DFT results

When the dissociation of adsorbed CHC to adsorbed CH and C on the Ru/Si termination of CsCl-type RuSi(110) is calculated with r2SCAN+rVV10//rev-vdW-DF2 (remark: the same calculation in rev-vdW-DF2 missed its lab check; a much lower path may exist), the activation energy from the adsorbed reactant is 1.53 eV.
We ran r2SCAN+rVV10//rev-vdW-DF2 on the dissociation of adsorbed CHNH into adsorbed HCN and H on the Hf/N-terminated HfN(100) surface (remark: the same calculation in rev-vdW-DF2 missed its lab check; the program warned about an electronic state) and found that its activation energy from the adsorbed reactant is 1.30 eV.
When the dissociation of adsorbed CH$_{3}$CH$_{2}$CH$_{2}$C into adsorbed CH$_{3}$CH$_{2}$CHC and H on the Ni/Si-terminated NiSi(111) surface is calculated with optB88-vdW//rev-vdW-DF2 (remark: the same calculation in rev-vdW-DF2 missed its lab check), the activation energy from the adsorbed reactant is 0.75 eV.
When CH$_{2}$NH$_{2}$* dissociation to CH$_{2}$NH* + H* over ε-TaN(10$\bar{1}$1) with N termination is calculated with r2SCAN+rVV10//rev-vdW-DF2 (remark: the same calculation in rev-vdW-DF2 missed its lab check), the activation energy from the adsorbed reactant is 0.92 eV.
We ran r2SCAN+rVV10//rev-vdW-DF2 on the reaction CoCp(CO)* → Co(Cp)* + CO* on Co(0001) (remark: the same calculation in rev-vdW-DF2 missed its lab check; the saddle has no imaginary mode on a rigid slab; the barrier may be far too high, as the path may not begin at the reactant's lowest pose; an earlier saddle may be higher) and found that its activation energy from the adsorbed reactant is 0.88 eV.
We ran RPBE//rev-vdW-DF2 on the surface reaction HF(ads) → F(ads) + H(ads) on Si-terminated Mo$_{3}$Si(110) and found that its activation energy from the adsorbed reactant is 0.49 eV and its E$_{a}$,app (from the gas-phase reactant) is 0.48 eV.
We ran optB88-vdW//rev-vdW-DF2 on CH$_{3}$N* → CH$_{3}$* + N* on the Si/Ti-terminated C54-TiSi$_{2}$(131) surface (lattice parameters a < b < c) (remark: the same calculation in rev-vdW-DF2 missed its lab check) and found that its activation energy from the adsorbed reactant is 1.50 eV.
We ran optB88-vdW//rev-vdW-DF2 on the reaction Rh(Me-amd)(CO)2* → Rh(CO)2* + Me-amd* on Rh(111) (Me-amd: N,N'-dimethylacetamidinate) (remark: the same calculation in rev-vdW-DF2 missed its lab check) and found that its activation energy from the adsorbed reactant is 0.26 eV and its E$_{a}$,app (from the gas-phase reactant) is -3.25 eV.
When HCN* → CN* + H* on the Al-terminated Al$_{3}$Ta(110) surface is calculated with r2SCAN+rVV10//rev-vdW-DF2 (remark: the same calculation in rev-vdW-DF2 missed its lab check), the activation energy from the adsorbed reactant is 1.08 eV and the E$_{a}$,app (from the gas-phase reactant) is -0.30 eV.
We ran rev-vdW-DF2 on the reaction CO* → C* + O* on N/Ti-terminated TiN(100) (remark: this method missed its lab check) and found that its activation energy from the adsorbed reactant is 1.64 eV and its E$_{a}$,app (from the gas-phase reactant) is 0.78 eV.
We ran rev-vdW-DF2 on the reaction Ru(CO)* → Ru* + CO* on Ru(0001) (remark: this method missed its lab check) and found that its activation energy from the adsorbed reactant is 0.27 eV.
When the reaction SiI3CH3* → CH3* + SiI3* on Si-terminated PtSi(011) (axes b < a < c) is calculated with optB88-vdW//rev-vdW-DF2 (remark: the same calculation in rev-vdW-DF2 missed its lab check; only an estimate, as no saddle converged; further bonds break past the saddle), the activation energy from the adsorbed reactant is 1.48 eV and the E$_{a}$,app (from the gas-phase reactant) is 0.65 eV.
When the reaction SiCl2N(C(CH3)(NCH3))(CH3)* → Me-amd* + SiCl2* on Sc/Si-terminated ScSi(010) (axes c < a < b) (Me-amd: N,N'-dimethylacetamidinate) is calculated with optB88-vdW//rev-vdW-DF2 (remark: the same calculation in rev-vdW-DF2 missed its lab check; the program warned about an electronic state; further bonds break past the saddle), the activation energy from the adsorbed reactant is 0.18 eV.
We ran RPBE//rev-vdW-DF2 on *CH$_{3}$CH(CH$_{3}$)OH → *CH$_{3}$CH(CH$_{2}$)OH + *H over Cu(111) (remark: the reactant is unbound in this method, so this means little) and found that its activation energy from the adsorbed reactant is 1.76 eV.
When the reaction Al(iPr-amd)(CH3)2* → Al(iPr-amd)(CH3)* + CH3* on Al/Ni-terminated NiAl(110) (iPr-amd: N,N'-diisopropylacetamidinate) is calculated with RPBE//rev-vdW-DF2 (remark: the reactant is unbound in this method, so this means little), the activation energy from the adsorbed reactant is 0.89 eV.
When the reaction WOCl4* → WOCl3* + Cl* on Si-terminated tetragonal WSi2(112) is calculated with optB88-vdW//rev-vdW-DF2 (remark: the same calculation in rev-vdW-DF2 missed its lab check; the barrier may be too low, as DFT didn't follow the whole path; the saddle is mainly another motion than the bond's breaking), the activation energy from the adsorbed reactant is 0.34 eV and the E$_{a}$,app (from the gas-phase reactant) is -2.07 eV.
We ran optB88-vdW//rev-vdW-DF2 on the reaction Al(C2H5)(acac)* → Al(acac)* + C2H5* on Al/Sc-terminated Al3Sc(111) (acac: acetylacetonate) (remark: the same calculation in rev-vdW-DF2 missed its lab check) and found that its activation energy from the adsorbed reactant is 1.06 eV.
When the reaction CH2CH* → C2H2* + H* on Si-terminated tetragonal MoSi2(112) is calculated with r2SCAN+rVV10//rev-vdW-DF2 (remark: the same calculation in rev-vdW-DF2 missed its lab check; the surface itself rearranges), the activation energy from the adsorbed reactant is 1.47 eV.
We ran rev-vdW-DF2 on the surface reaction CH$_{3}$N* → CH$_{2}$N* + H* on the Ni-terminated δ-Ni$_{2}$Si(100) surface (axes b < a < c) (remark: this method missed its lab check) and found that its activation energy from the adsorbed reactant is 0.71 eV.
We ran optB88-vdW//rev-vdW-DF2 on *CH$_{3}$OH → *CH$_{3}$O + *H over Mo(111) (remark: the same calculation in rev-vdW-DF2 missed its lab check) and found that its activation energy from the adsorbed reactant is 0.43 eV and its E$_{a}$,app (from the gas-phase reactant) is -0.49 eV.
When the reaction SiF3CH3* → CH3* + SiF3* on Si-terminated NiSi2(111) is calculated with optB88-vdW//rev-vdW-DF2 (remark: the same calculation in rev-vdW-DF2 missed its lab check), the activation energy from the adsorbed reactant is 1.81 eV and the E$_{a}$,app (from the gas-phase reactant) is 1.45 eV.
We ran RPBE//rev-vdW-DF2 on *AlHBr$_{2}$ → *AlBr$_{2}$ + *H over W(110) and found that its activation energy from the adsorbed reactant is 0.22 eV and its E$_{a}$,app (from the gas-phase reactant) is -1.81 eV.
When the surface reaction cyclo[CH(SiCl)CHCHCHCH]* → cyclo[CH(Si)CHCHCHCH]* + Cl* over the Si-terminated (10$\bar{1}$2) plane of NbSi$_{2}$ is calculated with r2SCAN+rVV10//rev-vdW-DF2 (remark: the same calculation in rev-vdW-DF2 missed its lab check; the barrier may be too low, as DFT didn't follow the whole path), the activation energy from the adsorbed reactant is 0.32 eV.
We ran optB88-vdW//rev-vdW-DF2 on the surface reaction SiH$_{3}$CH$_{2}$CHCH$_{2}$(a) → CH$_{2}$CHCH$_{2}$(a) + SiH$_{3}$(a) over Si-terminated IrSi(011) (axes b < a < c) (remark: the same calculation in rev-vdW-DF2 missed its lab check; a pose with a barely broken bond is lower; it probably has a faster way to split) and found that its activation energy from the adsorbed reactant is 1.41 eV.
When decomposition of adsorbed CCHCHCO to adsorbed CHCHC and adsorbed CO on the Ni(111) surface is calculated with r2SCAN+rVV10//rev-vdW-DF2 (remark: the same calculation in rev-vdW-DF2 missed its lab check), the activation energy from the adsorbed reactant is 0.46 eV.
When dissociation of H from adsorbed BHOC(CH$_{3}$)(CHC(CH$_{3}$)(O)), leaving BOC(CH$_{3}$)(CHC(CH$_{3}$)(O))* with H* also adsorbed, at Ir(211) is calculated with rev-vdW-DF2 (remark: this method missed its lab check), the activation energy from the adsorbed reactant is 0.35 eV.
We ran optB88-vdW//rev-vdW-DF2 on the dissociation of adsorbed CH$_{3}$NCH into adsorbed CH$_{3}$NC and H on the Co/Si-terminated CoSi(100) surface (remark: the same calculation in rev-vdW-DF2 missed its lab check) and found that its activation energy from the adsorbed reactant is 1.03 eV.
When the reaction CH$_{3}$C(C)O(a) → CH$_{3}$CC(a) + O(a) on RhSi(011) in the MnP structure with Si termination (axes b < a < c) is calculated with optB88-vdW//rev-vdW-DF2 (remark: the same calculation in rev-vdW-DF2 missed its lab check), the activation energy from the adsorbed reactant is 1.42 eV.
We ran RPBE//rev-vdW-DF2 on the reaction MoH* → Mo* + H* on Mo/N-terminated β-Mo2N(001) and found that its activation energy from the adsorbed reactant is 0.41 eV.
When the dissociation of adsorbed Al(CH$_{2}$CHCH$_{2}$)Cl into adsorbed Al(CH$_{2}$CHCH$_{2}$) and Cl on the Al/Ir-terminated IrAl(110) surface is calculated with rev-vdW-DF2 (remark: this method missed its lab check), the activation energy from the adsorbed reactant is 0.90 eV.
When the reaction SiCl3OC(CH3)(CHC(CH3)(O))* → acac* + SiCl3* on Si-terminated CoSi2(111) (acac: acetylacetonate) is calculated with RPBE//rev-vdW-DF2 (remark: a lower, chelated state may have been missed; DFT didn't follow the whole path; the reactant is unbound in this method, so this means little), the activation energy from the adsorbed reactant is 1.61 eV.
We ran RPBE//rev-vdW-DF2 on the reaction Al(CH3CH(CH2)CH3)(EtCp)* → Al(CH3CH(CH2)CH3)* + (EtCp)* on Al-terminated RuAl(100) and found that its activation energy from the adsorbed reactant is 0.73 eV.